Calculated properties

formula, symmetry, case, functional, remark, result
calcium zinc oxide Ca4ZnO5, "I4, #79", -, GGA-PBEsol, -, calculated band-gap energy 3.26 eV
(110) ordered Ta0.5Nb0.5W0.5Mo0.5 surface, "P4mm, #99", film thickness 9.0 Å, DFT-LDA, doubtful: it includes the strain energy of another functional's geometry, surface formation energy 3.08 J m-2